DFT results

Within ωB97M-V/SMD//B3LYP-D4 with 12 explicit outer waters, aqueous [Ti(C4H4O6)(H2O)4]⁺ (octahedral, doublet, ligand bound by 1 alcohol O and 1 carboxyl O, protonated at alcohol O and carboxyl O; ligand, in any protonation state: L-tartrate) is found to have a net intrinsic atomic orbital charge of the outer-sphere water molecules of 0.34 e. An oxygen-site vacancy adjacent to a silicon-on-lanthanum substitution in hexagonal lanthanum(III) oxide in P-3m1 (charge +1, at a 4-fold site of O, C1 but nearly Cs symmetry, local vibrational mode: the 2nd highest of 3) was studied in r²SCAN (remark: its lab check passed, but had no case like this), where its ²⁸Si→³⁰Si isotope shift of the harmonic frequency for the defect's Si atom equals -4.1 1/cm. Mg-substituted AlSb (F-43m, 3.12% Mg occupancy on the Al site, 5.4×10²⁰ cm⁻³) (periodic doping, neutral charge state, lattice vectors held at pristine r2SCAN+rVV10 values, SOC off) was studied in HSE06 on r2SCAN geometries (remark: not checked against measurements), where its band velocity at the Fermi surface normalized to the undoped band's (corrected for the dopant array's band folding) equals 0.97, its unfolded spectral weight at the Fermi level equals 91 %, its fraction of the band's weight on magnesium at the Fermi surface equals 0.6 % and its projection of the pristine host band onto the atom the dopant replaces, at the Fermi surface equals 0.4 %. Within r²SCAN, Ge migration by the vacancy mechanism in TiSi in Pnma (on Si's site, paired with a vacancy of Si, axes b < c < a, rich limits set by the pure elements or spontaneous vacancies, ignoring other compounds) (remark: this method missed its lab check; diffusion in real samples may be far faster) is found to have a Q with thermal equilibrium vacancies (Ti-rich limit) of 4.17 eV and a Q with thermal equilibrium vacancies (Si-rich limit) of 5.78 eV. Within harmonic transition-state theory on r2SCAN+rVV10//rev-vdW-DF2, the bond scission of adsorbed PtHF$_{5}$ that gives PtF$_{5}$* and H* on platinum (111) (remark: the same calculation in rev-vdW-DF2 missed its lab check on barriers; the path may rise further; only an estimate, as no saddle converged; further bonds break past the saddle) is found to have a log10 of the rate constant of the forward reaction in s⁻¹ at 200 °C of 2.0, a log10 of the rate constant of the forward reaction in s⁻¹ at 300 °C of 3.8, a log10 of the rate constant of the forward reaction in s⁻¹ at 400 °C of 5.1 and a log10 of the backward rate constant in site⁻¹ s⁻¹ at 300 °C and unit coverages of 0.5. Within rev-vdW-DF2, SiH$_{3}$Cl/iPr-dad-covered CoSi$_{2}$(111) (Si-terminated, 0.7 iPr-dad/nm²) (1.49 nm² cell, iPr-dad: 1,4-diisopropyl-1,4-diazabutadiene) is found to have a r(Si–H) within the adsorbate of 1.49 Å and a r(Si–Cl) within the adsorbate of 2.08 Å. Within HSE06 ΔSCF on r2SCAN geometries, a silver-on-gallium substitution in cubic gallium(III) arsenide (charge -2, atom: As with 3 Ga at 2.40 Å and 1 Ag at 2.51 Å, 2.5 Å from the defect) (remark: such values missed their lab check; one k-point can split like atoms by about 0.3 eV) is found to have a binding-energy shift of the As 3d photoemission peak from its position in the defect-free material of -1.02 eV. Within r2SCAN+rVV10, a MgO/CaO superlattice (rock salt, (111) orientation) (period of 2 + 2 cation planes, relaxed to zero stress) (remark: not checked against measurements) is found to have a mixing enthalpy at 0 K relative to 0.5 rock-salt MgO + 0.5 rock-salt CaO of 192.6 meV per formula unit. Within r²SCAN, a silver-on-gallium substitution in hexagonal gallium(III) nitride (in the q = -2 charge state) (remark: such values missed their lab check) is found to have an initial-state shift in N 1s core-electron binding energy (ΔCEBE) from its perfect-crystal value, for a single atom 2.2 Å from the defect center of -1.60 eV and a mean initial-state N 1s binding energy shift of 3 atoms at 2.3 Å from the defect centre, relative to the pristine crystal of -1.70 eV. Within transition-state theory with Eckart tunneling on ωB97M-V//ωB97X-D3(BJ), the protolytic elimination of HI from Ta(CH$_{3}$O)I$_{4}$ + CH$_{3}$OH to form Ta(CH$_{3}$O)$_{2}$I$_{3}$ in the gas phase (remark: this method missed its lab check on rates) is found to have a decadic logarithm of the fraction of reactive collisions in the infinite-pressure limit at 100 °C of -4.4, a decadic logarithm of the fraction of reactive collisions in the infinite-pressure limit at 200 °C of -4.6, a decadic logarithm of the fraction of reactive collisions in the infinite-pressure limit at 300 °C of -4.8 and a decadic logarithm of the fraction of reactive collisions in the infinite-pressure limit at 400 °C of -4.9. 6-layer MoS$_{2}$ in the AbA/BcB/AbA/BcB/CaC/BcB stacking order (site order: bottom to top, uppercase = anion) was studied in LDA (remark: not checked against measurements), where its E$_{VBM}$ − E$_{vac}$ (top side) equals -5.389 eV and its CBM vs. vacuum (top surface) equals -4.633 eV. A fluorine interstitial adjacent to a nitrogen-on-oxygen substitution in monoclinic zirconium oxide (charge -1, spin 1/2, on the O site with 3 Zr at a mean 2.09 Å, about C1 symmetry, nucleus: F with 1 N at 2.16 Å, 3 Zr at 2.23 to 2.54 Å and 3 O at 2.36 to 2.47 Å, part of the defect, 2.16 Å from the atom with the most spin) was studied in r2SCAN on HSE06 geometries (remark: this charge is never the stable one), where its atomic spin population (Voronoi partitioning) equals 0.083 electrons. interstitial O near the a-HfO$_{2}$/a-InGaZn$_{4}$O$_{7}$ interface (0.5 Å from interface 1 in a-InGaZn$_{4}$O$_{7}$, bonded to 2 O for q = +2 and to 2 Hf + 1 Zn for q = -2, E$_{F}$ at the VBM of a-InGaZn$_{4}$O$_{7}$, relative to O$_{2}$ molecules) was studied in HISS (remark: one site in one model; its depth differs with its charge; not checked against measurements), where its formation energy of the +2 charge state equals -2.50 eV and its formation energy of the +1 charge state equals -0.44 eV. A surface Ti atom (bonded to 8 Si, and to S of the adsorbate; 0.1 Å below the adsorbate-free surface's top heavy atom) beside reacted SF4 (split into S (on Si and Ti), 3 × F (on Ti) and F (on Si and Ti)) on bare C54-TiSi2(001) (coverage 0.64 per nm²) was studied in r2SCAN+rVV10 (remark: the thin slab distorts; the surface is metastable, as it has a lower form; other products may be lower), where its smallest bond length d(Ti–Si) equals 2.53 Å, its maximum bond distance r$_{max}$(Ti–Si) equals 3.05 Å and its length of the Ti-S bond to the adsorbed species equals 2.50 Å. near-interface V_O, monoclinic ZrO$_{2}$(001) on amorphous SiO$_{2}$ (0.5 Å into the monoclinic ZrO2 from interface 2, at a site bonded to 1 Si + 2 Zr, Fermi level at the VBM of monoclinic ZrO2, against O2 molecules) was studied in HSE06 (remark: one site in one model; a nearby site is lower; a lower state of another sort isn't counted; not checked against measurements), where its formation energy of the +2 charge state equals -2.42 eV. RuCl(CO)$_{2}$* → Ru(CO)$_{2}$* + Cl* on RuAl(110) was studied in non-spin-polarized r2SCAN+rVV10//rev-vdW-DF2 in VASP (remark: the same calculation in rev-vdW-DF2 missed its lab check; these minima needn't be the lowest), where its forward barrier height from the neighbouring reactant-side minimum to the transition state equals 0.240 eV and its reverse E$_{a}$ from the product-side minimum next to the TS equals 0.496 eV. the reaction NiCp(NO)* → Ni(Cp)* + NO* on Al/Ni-terminated NiAl(110) precovered with 3.0 (Cp) per nm² (supercell area of 1.64 nm²) was studied in harmonic transition-state theory on r2SCAN+rVV10//rev-vdW-DF2 (remark: the same calculation in rev-vdW-DF2 missed its lab check on clean surfaces' barriers; may be too fast, as any rise to the separated fragments isn't counted), where its log10 of the rate constant of the forward reaction in s⁻¹ at 200 °C equals 3.8, its log10 of the rate constant of the forward reaction in s⁻¹ at 300 °C equals 5.5 and its log10 of the rate constant of the forward reaction in s⁻¹ at 400 °C equals 6.6. Si$_{2}$H$_{6}$ adsorbed on Si(100)-(2×1) with one NH$_{2}$ and one H per dimer, all NH$_{2}$ on the same side of the row (coverage 0.85 per nm², reacted: split into SiNH5 (with NH2 from the surface, unbound) and SiH3 (on Si), 1 Si-Si bond opened) was studied in RPBE-D3//r2SCAN+rVV10 (remark: not checked against measurements; other products may be lower), where its E$_{ads}$ for reactive adsorption from the gas phase (negative if exothermic) equals -0.58 eV. an unsupported 6-cation-layer Hf$_{0.5}$Zr$_{0.5}$O$_{2}$ (-111) slab cleaved from the monoclinic P21/c phase (Hf and Zr in alternate planes, with 2 H2O taken up on each face, doped with 1 Ge for Hf per 44 Å² cell, dopants in the outermost cation layer at the face with the higher vacuum level before doping) was studied in r2SCAN+rVV10 (remark: this method missed its lab check; includes a lasting rearrangement of the host), where its Ge segregation energy relative to the film centre, negative when favourable equals -0.666 eV per Ge. Within r2SCAN+rVV10, the reaction Ca-O + NH3 → Ca-NH2 + H-O of one molecule with one Ca-O bond in vitreous CaMgSi$_{2}$O$_{6}$ (bond length 2.44 Å (representative site), attacked Ca bonded to 5 O, leaving O bonded to 1 Si, 1 Mg and 2 Ca, angles to the bond 90°, 95° and 123°) (remark: a learned potential made the glass) is found to have a zero-point energy correction to the pre-reaction complex energy (relative to the free gas and the empty glass) of 0.14 eV. La on Hf's site next to La on Hf's site in monoclinic HfO2 in P21/c (charge -1, spin 1/2, about C1 symmetry, nucleus: O with 3 Hf at 2.06 to 2.13 Å, 2.51 Å from the atom with the most spin) was studied in r2SCAN on HSE06 geometries (remark: this charge is never the stable one), where its atomic spin population (Voronoi partitioning) equals 0.095 electrons. Within r²SCAN, rs-AlN with 25 cation% Be and 25 cation% Ti (fully relaxed Al$_{24}$Be$_{12}$Ti$_{12}$N$_{48}$ supercell, one special quasi-random structure) (remark: not checked against measurements) is found to have an a of 4.089 Å. Within PBEsol ΔSCF on r2SCAN geometries, a magnesium-on-boron substitution adjacent to a boron-on-nitrogen antisite defect in h-boron nitride in P6$_{3}$/mmc (at the measured lattice, charge +3, atom: B with 3 N at 1.47 to 1.55 Å, part of the defect) (remark: such values missed their lab check, which had only other elements; less sure, as charge may have moved towards the hole) is found to have a binding-energy shift of the B 1s photoemission peak from its position in the defect-free material of 4.30 eV. Within r2SCAN ΔSCF on r2SCAN+rVV10 geometries, a Ta atom (in Cl3Ta; bonded to 3 Cl, and to 3 O of the surface) of the adsorbed product of the step O-H* + O-TaCl4* → (O)2TaCl3* + HCl (earlier: TaCl5 binds at O-H and loses Cl as HCl) on α-Al$_{2}$O$_{3}$ (0001) (hydroxylated, bridging OH: 15.3 nm⁻²) (surface coverage 0.73 nm⁻²) (remark: not checked against measurements; the product may have lower forms; less sure for a transition metal in a compound) is found to have a Ta 4f7/2 binding energy shift relative to Ta bonded to 5 Cl in gas-phase TaCl$_{5}$ of -3.22 eV, a Ta 4f7/2 initial-state shift vs. Ta bound to 5 Cl in TaCl$_{5}$(g) of -2.34 eV and a final-state contribution to the Ta 4f7/2 core-level shift relative to Ta bonded to 5 Cl in gas-phase TaCl$_{5}$ of -0.88 eV. Within r2SCAN on HSE06 geometries, a nitrogen-on-oxygen antisite defect adjacent to an aluminum-on-silicon substitution in Si$_{2}$N$_{2}$O (disilicon dinitride oxide) in Cmc2$_{1}$ (charge 0, spin 1, about C1 symmetry, nucleus: N with 3 Si at 1.70 to 1.74 Å, 2.73 Å from the atom with the most spin) is found to have a ¹⁴N quadrupole coupling constant e²qQ/h of -1.71 MHz and an atomic spin population (Voronoi partitioning) of 0.075 electrons. Within r²SCAN, Ag substituting for Al at the Σ3 (111)[1-10] symmetric tilt grain boundary in RhAl with the CsCl structure (Al-site substitution at the loosest site, GB area per solute 0.61 nm²) (remark: not checked against measurements) is found to have an E$_{seg}$ vs. substitutional solute in bulk RhAl (E$_{seg}$ < 0: segregation favored) of -0.48 eV. An Al atom (bonded to 3 O, and to O of the surface) of intact adsorbed Al(OEt)3 on silanol-terminated SiO$_{2}$ (α-cristobalite, (101) face) with 4.9 single ≡Si–OH sites per nm² (surface coverage 0.61 nm⁻²) was studied in r2SCAN+rVV10, where its smallest bond length d(Al–O) equals 1.69 Å, its maximum bond distance r$_{max}$(Al–O) equals 1.73 Å, its aluminum–oxygen bond distance to the surface equals 1.92 Å and its Δz above the uppermost heavy atom of the adsorbate-free surface equals 1.6 Å. Within r²SCAN, an O atom (bonded to 1 In and 2 Zn; to 2 In and 2 Zn without the defect; 3.03 Å from the defect) at interstitial H (charge -1; as H on metal; nearest metals Zn at 1.6 Å, In at 1.9 Å, Ga at 3.4 Å, Zn at 3.5 Å and Zn at 3.5 Å) in amorphous InGaZnO_x (In/Ga/Zn molar ratio 2/1/2) (remark: such values missed their lab check; a learned potential made the glass; usually not the lowest form at this charge; the sign means little, as η is near 1) is found to have an electric quadrupole coupling constant C_Q of the O-17 nucleus of 3.82 MHz and a quadrupolar asymmetry of 0.91. Within r2SCAN-D4/SMD//B3LYP-D4 with no outer waters, the aqueous conversion of [TeO2(C2H4NO2)2(OH)]⁻ (distorted octahedral, singlet, ligand bound by 2 amine N and 1 carboxyl O) to [TeO(C2H4NO2)2(OH)3]⁻ (octahedral, singlet, ligand bound by 2 amine N) (balanced by liquid water; ligand, in any protonation state: glycinate) (remark: not checked against measurements) is found to have a ΔG° at 25 °C of 8.6 kJ mol⁻¹. An O atom (bonded to 3 Ga; 2.56 Å from the defect) at an O vacancy holding one H (charge -1; as H on metal; the missing O was bonded to 4 Ga; nearest metals Ga at 1.4 Å, Ga at 1.8 Å, Ga at 2.3 Å, Ga at 2.5 Å and Ga at 3.3 Å) in amorphous In-Ga oxide (In:Ga = 1:5) was studied in HSE06 on r2SCAN geometries (remark: such values missed their lab check; a learned potential made the glass; it may ionize in a larger cell; metals trap two of the electrons, and in HSE06 such forms are almost never as stable as charge +1; the sign means little, as η is near 1), where its electric quadrupole coupling constant C_Q of the O-17 nucleus equals -4.86 MHz. initially bare InP(110), after adsorbing 8.2 O per nm² (1.47 nm² cell) was studied in r2SCAN+rVV10 (remark: a rebuilt layer, which a real surface needn't reach; this method missed its lab check on level shifts), where its E$_{VBM}$ − E$_{vac}$ for the upper half of the slab equals -5.53 eV and its vacuum-referenced CBM projected on the upper half of the slab equals -3.99 eV. Within transition-state theory on RPBE//r2SCAN+rVV10, the ligand transfer F* + AlCl2(CH3) → Cl* + AlFCl(CH3), which hands Cl to a top Al atom (originally bonded to 4 F and 2 O) on amorphous form of AlOF (1.39 nm² supercell) (remark: r2SCAN+rVV10 missed its lab check on barriers; a lower path may exist; one site of one small amorphous model; the barrier may be largely the molecule's release from another site; the starting site has a lower form; this method's largest rise lies between other states) is found to have a log10 of the rate per empty site in s⁻¹ for gas-phase reactant at 1 Torr crossing the barrier at 250 °C of -15.5, a log10 of the rate per empty site in s⁻¹ for gas-phase reactant at 1 Torr crossing the barrier at 350 °C of -13.2, a log10(k/s⁻¹) from the adsorbed state at 150 °C of -10.2, a log10(k/s⁻¹) from the adsorbed state at 250 °C of -6.1 and a log10(k/s⁻¹) from the adsorbed state at 350 °C of -3.3.